Simulation summary

rev-vdW-DF2 predicts that an atomic Br adsorbate on the Si termination of TaSi2(10-12) after preadsorption of Cl to an areal density of 3.9 atoms/nm² (lateral cell area: 1.53 nm²) (remark: this method missed its lab check on clean surfaces) has an adsorption energy (negative if bound) of -3.11 eV and a change in adsorption energy from the clean surface (positive if weaker) of 0.06 eV.
HSE06-D3//r²SCAN+rVV10 gives SiMe3(NHSiMe3) adsorbed on bare GaN(10-10) (undissociated, 0.55 molecules/nm²) (remark: not checked against measurements; at best metastable, as a reacted form is lower in r2SCAN+rVV10) an adsorption energy (negative if bound) of -1.91 eV.